Simulation summary

PBE run on RuIrCo3 (I4mm) finished: density of states within about 0.2 eV of the Fermi energy = 1.241 states/eV per atom, degree of spin polarisation around EF = -25.48 %, max. atomic spin moment ms = 1.697 Bohr magnetons
PBE run on TaNbC2 (P-6m2), (11-20) surface, 7.3 Å film finished: density of states within about 0.2 eV of the Fermi energy = 0.514 states/eV per atom
r2SCAN run on AgZn2(10-10) surface (P6_3/mmc), film thickness 4.4 Å (remark: doubtful) finished: density of states within about 0.2 eV of the Fermi energy = 0.334 states/eV per atom
revPBE run on HfTiSi2, (100) film, about 7 Å thick (on the ordered crystal's own axes), with Nb for the outermost Ti finished: density of states within about 0.2 eV of the Fermi energy = 0.653 states/eV per atom
r2SCAN run on W6C5(110) surface (C2/m), film thickness 4.4 Å finished: density of states within about 0.2 eV of the Fermi energy = 0.491 states/eV per atom
r2SCAN run on Co2AgCu (P4mm), (110) surface, 7.6 Å film finished: density of states within about 0.2 eV of the Fermi energy = 0.536 states/eV per atom, degree of spin polarisation around EF = -42.20 %, max. atomic spin moment ms = 2.049 Bohr magnetons
LDA run on copper (Cu) (Fm-3m), (110) surface, film thickness 7.5 Å finished: density of states within about 0.2 eV of the Fermi energy = 0.318 states/eV per atom
r²SCAN+rVV10 run on TlGaSeTe (P6_3mc), ultrathin sheet, 2-layer slab finished: density of states within about 0.2 eV of the Fermi energy = 0.064 states/eV per atom
PW91 run on B1 niobium monocarbide(001) surface, film thickness 4.5 Å finished: density of states within about 0.2 eV of the Fermi energy = 0.378 states/eV per atom
PBEsol run on C40 VSi2 (P6422), (0001) surface, 10.6 Å film finished: density of states within about 0.2 eV of the Fermi energy = 0.619 states/eV per atom, degree of spin polarisation around EF = -5.82 %, max. atomic spin moment ms = 1.243 Bohr magnetons
r²SCAN+D3(BJ) run on NbWS2Se2 (Cm) finished: density of states within about 0.2 eV of the Fermi energy = 0.439 states/eV per atom
LDA run on NiAs-type SnCu(10-10) surface, film thickness 3.6 Å (remark: doubtful) finished: density of states within about 0.2 eV of the Fermi energy = 0.498 states/eV per atom
WC run on MoAlB MAB phase(001) surface (Cmcm), film thickness 9.3 Å finished: density of states within about 0.2 eV of the Fermi energy = 0.432 states/eV per atom
PBE run on CoCu(11-20) surface (R-3m), film thickness 6.2 Å finished: density of states within about 0.2 eV of the Fermi energy = 1.030 states/eV per atom, degree of spin polarisation around EF = -63.92 %, max. atomic spin moment ms = 1.852 Bohr magnetons
PBEsol run on TiNbCN (R3m), (11-20) surface, 7.7 Å film finished: density of states within about 0.2 eV of the Fermi energy = 0.438 states/eV per atom
r2SCAN run on Li2CrO3(010) surface (Cc), film thickness 12.7 Å finished: density of states within about 0.2 eV of the Fermi energy = 0.268 states/eV per atom, degree of spin polarisation around EF = 100 %, max. atomic spin moment ms = 2.145 Bohr magnetons